DFT results

1. hydroxylated (0001) slab of wurtzite ZnO (bridging OH: 5.6 nm⁻²), surface Zn atom (bonded to 4 O; 1.3 Å below the adsorbate-free surface's top heavy atom; one of 2 alike) beside the adsorbed product of the step O-H* + ZnMe2 → O-ZnMe* + CH4, coverage 0.92 per nm²: HSE06 ΔSCF on r2SCAN+rVV10 geometries (remark: its lab check passed, but had no case like this; the slab has an unscreened polarization field; the slab's own field lowers the top's lines by roughly 0.2 eV against the substrate's; the product may have lower forms) core-level Zn 2p3/2 binding-energy shift (relative to the substrate's own line) 0.45 eV
2. zinc-blende ZnS(110) surface with one H2S for every top-layer Zn, a third of them dissociated into SH and H, surface Zn atom (bonded to 3 S, and to S of the adsorbate; 2.1 Å below the adsorbate-free surface's top heavy atom) beside reacted EtSH (bonded to the surface, from which H2S came loose), coverage 0.82 per nm²: HSE06 ΔSCF on r2SCAN+rVV10 geometries (remark: its lab check passed, but had no case like this; the surface is metastable, as it has a lower form; other products may be lower) core-level Zn 2p3/2 binding-energy shift (relative to the substrate's own line) -0.07 eV
3. bare amorphous InGaZnO4, surface Zn atom (bonded to 3 O, and to C of the adsorbate; 1.1 Å below the adsorbate-free surface's top heavy atom; one of 2 alike) beside adsorbed InCp (with a ligand detached from its metal), coverage 0.86 per nm²: PBEsol ΔSCF on r2SCAN+rVV10 geometries (remark: its lab check passed, but had no case like this; one small patch, and a learned potential made the glass; partly dissociated, with a bond stretched by over 18%) core-level Zn 2p3/2 binding-energy shift (relative to the substrate's own line) 0.18 eV
4. partially F-terminated AlN(0001) (three F to every four top Al atoms), Zn atom (bonded to 2 C, and to F and 2 Al of the surface) of intact adsorbed ZnEt2, coverage 1.00 per nm²: HSE06 ΔSCF on r2SCAN+rVV10 geometries (remark: not checked against measurements; the slab has an unscreened polarization field; at best metastable, as a reacted form is lower; a bond of the surface opens) core-level Zn 2p3/2 binding-energy shift (relative to Zn bonded to 2 C in gaseous ZnEt2) 1.10 eV
5. Cl/Si(100)-(2×1) (1 ML, one Cl per dimer atom), Zn atom (in CH3Zn; bonded to C, and to Cl of the surface) of reacted ZnMe2 (split into CH3ClZn (with Cl from the slab, with no bond to the surface) and CH3 (on Si)), coverage 0.85 per nm²: PBEsol ΔSCF on r2SCAN+rVV10 geometries (remark: not checked against measurements; other products may be lower) core-level Zn 2p3/2 binding-energy shift (relative to Zn bonded to 2 C in gaseous ZnMe2) -0.26 eV